crystal; symmetry; functional; result
Zr3SnB; Cmcm; DFT-r2SCAN; "main component Vzz of the EFG tensor at Sn 16.2 ×10²¹ V/m²; quadrupole asymmetry parameter for tin 0.62; main component Vzz of the EFG tensor at B 0.25 ×10²¹ V/m²; quadrupole asymmetry parameter for boron 0.11; B NQCC (absolute value) 0.249 MHz; highest nuclear quadrupole resonance frequency of boron 0.125 MHz"
MgRh2; Cm; DFT-HSE06; calculated energy band gap 0.0 eV
AgIrF5; C2/c; DFT-r2SCAN; "maximum spin moment within an atomic sphere 0.47 Bohr magnetons; altermagnetic stabilisation energy, min E_other − min EAM -0.5 meV per magnetic atom"
Sr3Ca4Ag4; Immm; DFT-r2SCAN; resistivity × MFP, worst axis 22.0 ×10⁻¹⁶ Ω m²
Mg6In5Sb; P2/m; DFT-r2SCAN; "ε2^inter(3 eV) 10; ε2^inter(5 eV) 1.7"
Sr13Y6F43; R3; DFT-r2SCAN; ρ 4.69 g/cm3
Sc6ZnAl5; Cmmm; DFT-r2SCAN; "minimum Sc–Zn interatomic distance 2.88 angstrom; minimum Sc–Al interatomic distance 2.90 angstrom"
BaSrCu2Se2F2; P4mm; DFT-HSE06; "calculated direct gap Eg^dir 2.53 eV; calculated band gap including spin-orbit coupling 2.48 eV"
Cd3BeS4; I-42m; DFT-r2SCAN; CBM effective mass 0.22 m_e
Cs2HfBi2; Ibam; r2SCAN+rVV10; "formation energy relative to the convex hull 0.0 meV atom⁻¹; atomization energy per atom 3.13 eV atom⁻¹; ρ 6.00 g/cm3; SOC-corrected formation energy -0.459 eV atom⁻¹"
Pd3Au2Al4; C2/m; DFT-r2SCAN; "average QTAIM atomic volume of Pd 20.2 Å³; average QTAIM atomic volume of Au 23.7 Å³; average QTAIM atomic volume of Al 6.8 Å³"
SrNi2Rh3; P6/mmm; DFT-r2SCAN; "main component Vzz of the EFG tensor at Sr 3.30 ×10²¹ V/m²; quadrupole asymmetry parameter for strontium 0.00; Sr NQCC (absolute value) 24.3 MHz; highest nuclear quadrupole resonance frequency of strontium 4.05 MHz; main component Vzz of the EFG tensor at Ni 0.81 ×10²¹ V/m²; quadrupole asymmetry parameter for nickel 0.00"